At the r2SCAN level, GdAlO3 (R-3c) shows an enthalpy of formation of -3.6 eV/atom. In experiments on GdAlO3 (perovskite, Pnma), the formation enthalpy is -1785 kJ/mol (298 K).

According to HSE06, Rb2NaCrF5 (P4/mmm) has an enthalpy of formation of -2.8 eV/atom.

At the r2SCAN+rVV10 level, CuAl2Se3Br (Cm) shows an enthalpy of formation of -0.9 eV/atom.

At the r2SCAN level, delafossite copper(I) gallium oxide (R-3m) (no spin) shows an enthalpy of formation of -1.5 eV/atom.

At the r2SCAN+U level, Ba4FeO5 (P-4m2) shows an enthalpy of formation of -2.6 eV/atom.

At the r2SCAN level, FeNiB2 (Pmc21) shows an enthalpy of formation of -0.2 eV/atom.

At the r2SCAN+D3 level, GdBi3O4Cl4 (Pmm2) shows an enthalpy of formation of -2.0 eV/atom.

At the r2SCAN+rVV10 level, AlSbI6 (C2/c) shows an enthalpy of formation of -0.5 eV/atom.